Crystal  System  Theory  Remark  Energy of the heaped or upright form less the flat-lying form [eV]
4-atom indium nucleus on the surface of monolayer MoS2  unreacted adsorbed state  rev-vdW-DF2  the same calculation in r2SCAN+rVV10 missed its lab check; a larger cell may hold a lower, longer shape  0.68
adsorbed Zn cluster of size n = 5 on Si(111) whose top Si atoms each carry one H  unreacted adsorbed state  r2SCAN+rVV10  this method missed its lab check; the flat form isn't level  -0.17